Calculated properties

[LDA] hexagonal SnZnSe2 in P-6m2, No. 187 (remark: doubtful): reciprocal of the direction-averaged inverse hole effective mass = 0.965 m₀
[LDA] CuO (cupric oxide), 2D sheet: DOS within ~0.2 eV of E_F = 0.453 states/eV per atom